Q: What does binary-encounter-Bethe (BEB) theory on Hartree-Fock orbitals with an ωB97M-V threshold give for gaseous Y(SH)3 (name: tris(sulfanyl)yttrium) (remark: not checked against measurements; Hartree-Fock's electronic state may differ from DFT's)?
A: The k_ion (Maxwellian electrons, kBT = 2 eV) is 6.5e-16 m³/s, the k_ion (Maxwellian electrons, kBT = 3 eV) is 5e-15 m³/s, the k_ion (Maxwellian electrons, kBT = 5 eV) is 3e-14 m³/s and the k_ion (Maxwellian electrons, kBT = 10 eV) is 1.4e-13 m³/s.

Q: What does HSE06 ΔSCF on r2SCAN+rVV10 geometries give for a C atom (in C2H6Al; bonded to 3 H and Al; one of 2 alike) of the adsorbed product of the step N-H* + AlMe3 → N-AlMe2* + CH4 on β-Si3N4(0001) with 6.0 NH2 and 6.0 NH per nm² (coverage 0.67 per nm²) (remark: not checked against measurements; the product may have lower forms)?
A: The shift in C 1s binding energy from that of C bonded to 3 H and Al in gaseous trimethylaluminum (TMA) is -2.62 eV.

Task: estimate the transition-state theory with Eckart tunneling on r2SCAN-D4//ωB97X-D3(BJ) result for the gas-phase reaction C6H5NH2 + cyclo[OSiH2OSiH2] → C6H5NHSiH2OSiH2OH (second reactant: a molecular model of a siloxane ring of two Si; surface modeled: silica) (remark: not checked against measurements).
Answer: log10 of the high-pressure-limit rate constant (cm³ molecule⁻¹ s⁻¹) at 100 °C -20.8, log10 of the high-pressure-limit rate constant (cm³ molecule⁻¹ s⁻¹) at 200 °C -19.6, log10 of the high-pressure-limit rate constant (cm³ molecule⁻¹ s⁻¹) at 300 °C -18.9 and log10 of the high-pressure-limit rate constant (cm³ molecule⁻¹ s⁻¹) at 400 °C -18.3

Task: estimate the r2SCAN-D4//ωB97X-D3(BJ) result for gaseous Ru(allyl)(cod)⁺ (singlet, cation of: (allyl)(1,5-cyclooctadiene)ruthenium).
Answer: electronic energy difference (triplet minus singlet) 0.32 eV

Task: estimate the DFT-r2SCAN result for the P-4m2 phase of Si₃Ge with boron substituted for 0.694% of its silicon atoms (2.5×10²⁰ dopants per cm³) (ordered alloy, periodic array of neutral dopants, site beside 4 Si, at the undoped r2SCAN lattice, site symmetry -42m, no spin-orbit coupling) (remark: not checked against measurements; another form is close in energy, and other methods may prefer it).
Answer: valence band maximum minus Fermi energy for the pristine crystal with an equal number of holes in the rigid-band picture 0.147 eV and density of states at EF with the host bands unperturbed and EF shifted to give the same hole concentration 2.9e+21 per eV per cm³

Task: estimate the ωB97M-V//ωB97X-D3(BJ) result for the gas-phase dissociation MoO2Cl2(NMe3) → MoO2Cl(NMe3) + Cl (remark: not checked against measurements).
Answer: bond cleavage energy at 0 K 3.16 eV

Q: What does PBEsol on rescaled r2SCAN geometries give for the Al_Cu + O_i defect complex in copper (Cu) in Fm-3m (supercell: 108 sites, separation: 1.73 Å, shared host neighbors: none, Cu neighbors of O: 3) (remark: not checked against measurements)?
A: The binding energy (positive for attraction) is 0.426 eV.

Q: What does LAK on r2SCAN geometries give for an O atom (bonded to 4 Zn; 3.32 Å from the defect) at an O vacancy holding one H (charge +1; as H on metal; the missing O was bonded to 1 Ga and 2 Zn; nearest metals Zn at 1.7 Å, Zn at 1.8 Å, Ga at 2.6 Å, Zn at 3.1 Å and Ga at 3.2 Å) in a-In–Ga–Zn–O with cation ratio In:Ga:Zn = 1:1:2 (remark: such values missed their lab check; a learned potential made the glass)?
A: The ¹⁷O C_Q is -1.40 MHz.

Q: What does transition-state theory on rev-vdW-DF2//r2SCAN+rVV10 give for H2O adsorbed on a full inhibitor layer of bis(dimethylamino)dimethylsilane (bound by SiMe2(NMe2)2 → SiC6H17N2* + ½ H2; 0.7 per nm²) on bare Co(0001) (1.47 nm² cell, gas at 10 Pa) (remark: r2SCAN+rVV10 missed its lab check on layers' densities and losses)?
A: The log10 of the equilibrium fractional coverage by the intact molecule at 250 °C, ignoring reactions is -7.5.

Task: estimate the RPBE//rev-vdW-DF2 result for CH₃CH₂NHCH₃ on the mixed nickel/silicon-terminated NiSi (111) surface (remark: the same calculation in rev-vdW-DF2 missed its lab check on binding energies).
Answer: harmonic free energy of adsorption at 10 Pa and 200 °C 0.68 eV, harmonic free energy of adsorption at 10 Pa and 300 °C 0.94 eV and harmonic free energy of adsorption at 10 Pa and 400 °C 1.20 eV

Task: estimate the RPBE at r2SCAN's lattice result for N incorporated on the O sublattice next to N incorporated on the O sublattice in wurtzite zinc monoxide (charge +2, C1 symmetry, local vibrational mode: the only one, mainly a stretch of N-N) (remark: its lab check passed, but had no case like this; the structure may be metastable in r2SCAN; the structure changed as it relaxed).
Answer: ω_harm 2167 cm-1

Task: estimate the HSE06 on r2SCAN+rVV10 geometries result for an m-ZrO₂ (111) slab in vacuum (P21/c, 3 cation layers) (4 H₂O adsorbed on each surface per 49 Å² cell) (remark: not checked against measurements; sensitive to the arrangement of H; the k-mesh can miss a band edge).
Answer: two-surface average ionization energy (IE) 7.13 eV, Eea averaged over the two sides 1.50 eV and computed electronic band gap (counting any surface states) 5.64 eV